compound, system, method, remark, "core-level Pt 4f7/2 binding energy (from the Fermi level, calibrated to one measured line) [eV]", core-level Pt 4f7/2 binding-energy shift (relative to the substrate's own line) [eV], initial-state part of the Pt 4f7/2 shift (relative to the substrate's own line) [eV], final-state (screening) part of the Pt 4f7/2 shift (relative to the substrate's own line) [eV]
"O-covered Pt(111) (0.25 ML, fcc sites, 2×2)", "surface Pt atom (bonded to O and 9 Pt, and to C of the adsorbate; 0.8 Å below the adsorbate-free surface's top heavy atom) beside the adsorbed product of the step RuCp2 → Ru(C5H5)* + C5H5*, coverage 0.94 per nm²", r2SCAN ΔSCF on r2SCAN+rVV10 geometries, "its lab check passed, but had no case like this; the program warned about the relaxation's electronic state; the product may have lower forms", 71.57, 0.51, 0.29, 0.22